crystal	space group	theory	result
Ag₃Te₂Cl	P-1, triclinic	r²SCAN+rVV10	average QTAIM charge of Ag 0.28 e; average QTAIM charge of Te -0.12 e; average QTAIM charge of Cl -0.61 e
Pt₂Rh₃Ca₈	Cmmm, orthorhombic	r2SCAN meta-GGA	average QTAIM charge of Ca 1.26 e; average QTAIM charge of Rh -1.91 e; average QTAIM charge of Pt -2.16 e
cubic ZrMnF₆	-	r²SCAN+U	average QTAIM charge of Mn 1.71 e; average QTAIM charge of Zr 2.91 e; average QTAIM charge of F -0.77 e
RhMg₄	I4/m, tetragonal	r2SCAN meta-GGA	average QTAIM charge of Mg 1.21 e; average QTAIM charge of Rh -4.83 e
CoZr₆P₂	P-62m, hexagonal	r2SCAN meta-GGA	average QTAIM charge of Zr 1.00 e; average QTAIM charge of Co -2.06 e; average QTAIM charge of P -1.97 e
lautite (CuAsS)	-	r2SCAN meta-GGA	average QTAIM charge of Cu 0.48 e; average QTAIM charge of As 0.24 e; average QTAIM charge of S -0.73 e
Pd₆Ca₂As₃	P-62m, hexagonal	r2SCAN meta-GGA	average QTAIM charge of Ca 1.45 e; average QTAIM charge of Pd -0.32 e; average QTAIM charge of As -0.33 e
Ag₂K₂TeSe₄	C2/m, monoclinic	r²SCAN+rVV10	average QTAIM charge of K 0.80 e; average QTAIM charge of Ag 0.22 e; average QTAIM charge of Te 0.92 e; average QTAIM charge of Se -0.74 e
Ir₂CrTi₃	Cmmm, orthorhombic	r2SCAN meta-GGA	average QTAIM charge of Ti 1.38 e; average QTAIM charge of Cr -0.48 e; average QTAIM charge of Ir -1.82 e
Ti4MoIn3	P4/mmm	r2SCAN meta-GGA	average QTAIM charge of Ti 0.97 e; average QTAIM charge of Mo -1.25 e; average QTAIM charge of In -0.87 e
Co₂₀Mn₃B₆	Fm-3m, cubic	r2SCAN meta-GGA	average QTAIM charge of Mn 0.71 e; average QTAIM charge of Co 0.05 e; average QTAIM charge of B -0.53 e
ZnSrO₂	P3₁21, trigonal	r2SCAN meta-GGA	average QTAIM charge of Sr 1.59 e; average QTAIM charge of Zn 1.21 e; average QTAIM charge of O -1.40 e